Simulation summary

The initial uptake of HfI4 after the inhibitor butanal (100 Pa; a layer with a one-molecule gap in each cell wherever it stays) on bare ruthenium(0001) versus amorphous SiO$_{2}$, OH coverage 4.1 nm⁻² (P$_{prec}$ = 10 Pa) was studied in transition-state theory on r²SCAN+rVV10 (no better than guessing on published processes) (remark: this method missed its lab check on sticking probabilities; first steps on ideal surfaces, not a film's selectivity; one patch of a glass that a learned potential made; the reference surface relaxed to a lower form; the slab has a lower form; this approach missed its lab check on selectivity; uptake on Ru(0001) may be too high), where its decadic logarithm of the uptake rate ratio r(Ru(0001))/r(SiO$_{2}$) at 150 °C equals 0.0, its decadic logarithm of the uptake rate ratio r(Ru(0001))/r(SiO$_{2}$) at 250 °C equals 0.0 and its decadic logarithm of the uptake rate ratio r(Ru(0001))/r(SiO$_{2}$) at 350 °C equals 0.0.